Computed values

We ran detailed balance with unit sticking on optB88-vdW//rev-vdW-DF2 on CO$_{2}$ on Al/Rh-terminated RhAl(110) (remark: the same calculation in rev-vdW-DF2 missed its lab check on binding energies) and found that its log10 of the thermal desorption rate constant k$_{des}$ in s⁻¹ at 200 °C is 10.6, its log10 of the thermal desorption rate constant k$_{des}$ in s⁻¹ at 300 °C is 11.6 and its log10 of the thermal desorption rate constant k$_{des}$ in s⁻¹ at 400 °C is 12.2.
We ran r2SCAN with spin–orbit coupling + Boltzmann transport with a constant mean free path on LaNi2B2C [I4/mmm] (r2SCAN structure) (remark: the same calculation in r2SCAN missed its lab check; a component's sign depends on the scattering that is assumed) and found that its ordinary R$_{H}$ (B ∥ a, B → 0, 295 K) is -1.20 ×10⁻¹⁰ m³/C, its R$_{H}$ (ordinary, B → 0, B ∥ c, T = 295 K, negative if electron-like) is 0.070 ×10⁻¹⁰ m³/C and its direction-averaged ordinary low-field Hall coefficient R$_{H}$ at 295 K (negative for electrons) is -0.774 ×10⁻¹⁰ m³/C.
We ran rev-vdW-DF2//r2SCAN+rVV10 on AlMe2F adsorbed on α-cristobalite SiO2(101) with 4.9 single silanols per nm² (coverage 0.61 per nm², intact) (remark: the same calculation in r2SCAN+rVV10 missed its lab check; counts from the monomer, though the vapour can be largely dimers) and found that its binding energy to the surface (negative if bound) is -1.40 eV.
We ran r2SCAN+rVV10 on one Ir ad-atom on Ir(111) covered by 1.0 ML of pseudomorphic Pt (remark: not checked against measurements; functionals disagree on its spin; the added element's arrangement is assumed) and found that its adatom migration barrier for hopping in the most favourable direction is 0.187 eV.
When the reaction Ru(cymene)* → Ru* + cymene* on Ru(10-15) (cymene: p-cymene) is calculated with harmonic transition-state theory on r2SCAN+rVV10//rev-vdW-DF2 (remark: the same calculation in rev-vdW-DF2 missed its lab check on barriers; DFT didn't follow the whole path; an earlier saddle may be higher), the 200 °C forward rate constant, log10(k/s⁻¹) is -0.9, the 300 °C forward rate constant, log10(k/s⁻¹) is 1.6, the 400 °C forward rate constant, log10(k/s⁻¹) is 3.5 and the log10 of the reverse rate constant in s⁻¹ at 300 °C, per site at unit coverages is 3.5.
We ran rev-vdW-DF2 on the band of the bend of SiH bonded to three Si (6 modes per cell) at the reacting site before the step SiHCl3(g) → SiHCl2* + Cl* (at two bonded surface atoms (bare Si and bare Si)) on otherwise H-passivated (110) surface of Si (1.3 nm² cell) and found that its intensity-weighted average harmonic wavenumber is 601 1/cm.
We ran rev-vdW-DF2 on Al(dmap)(CH3)2 adsorbed on Al-terminated θ-CuAl2(001) (dmap: 1-dimethylamino-2-propoxide) and found that its shortest adsorbate-surface Al-Al bond length is 2.79 Å, its shortest O–Al bond length between adsorbate and surface is 1.90 Å, its shortest N–Al bond length between adsorbate and surface is 2.24 Å, its d(Al–C) in the adsorbate is 1.99 Å, its r(C–C) within the adsorbate is 1.53 Å and its d(Al–O) in the adsorbate is 1.89 Å.
When Ag$_{2}$Sr [Imma] (r2SCAN structure, axes a < b < c) is calculated with PBEsol + Boltzmann transport with a constant mean free path (remark: the same calculation in r2SCAN missed its lab check), the ordinary R$_{H}$ (B ∥ a, B → 0, 295 K) is -5.08 ×10⁻¹⁰ m³/C, the low-field Hall coefficient R$_{0}$ for H ∥ b at T = 295 K is -3.19 ×10⁻¹⁰ m³/C, the R$_{H}$ (ordinary, B → 0, B ∥ c, T = 295 K, negative if electron-like) is -2.15 ×10⁻¹⁰ m³/C and the direction-averaged ordinary low-field Hall coefficient R$_{H}$ at 295 K (negative for electrons) is -3.47 ×10⁻¹⁰ m³/C.
We ran LDA on r2SCAN+rVV10 geometries on a free-standing (100) film of 6 cation layers cut from polar orthorhombic (Pca21) Hf0.5Zr0.5O2 (polar axis c, Hf and Zr in alternate planes, 1×2 cell, bare, doped with 2 N for O and 1 O vacancy per 51 Å² cell, dopants in the second cation layer at the face with the lower vacuum level before doping) (remark: not checked against measurements) and found that its nitrogen incorporation energy with uptake of NH$_{3}$ and release of H$_{2}$O is 2.908 eV per N and its Δ(ΔE$_{vac}$) on doping (higher minus lower vacuum-level face of the undoped film) is -0.17 eV.
When the reaction [C6H6N]* + MoCl5 → Cl* + [C6H6N]MoCl4 at a full inhibitor layer of aniline (bound by aniline → C6H6N* + ½ H2; 4.5 per nm²) on TiN (100), bare (1.78 nm² cell) is calculated with r2SCAN+rVV10 (remark: not checked against measurements; other bonds change too), the energy of the separated products relative to the separated reactants is -0.45 eV.
We ran r2SCAN+rVV10 on Sc/F co-substituted anatase TiO$_{2}$ with 1 Sc on the Ti sublattice and 1 F on the O sublattice per 16 f.u. (lowest arrangement found, stress-free, space group Pmm2) (remark: not checked against measurements) and found that its relative contribution of O orbitals to the VB edge is 0.96 and its fraction of Ti character at the bottom of the conduction band is 0.97.
We ran RPBE//r2SCAN+rVV10 on the reaction H2S(g) → S(surface) + H2(g) on clean NiAl(110) surface after uptake of 4.3 S atoms/nm² (0.92 nm² cell) (remark: r2SCAN+rVV10 missed its lab check) and found that its mean energy of reaction for building up this coverage from zero is -1.18 eV.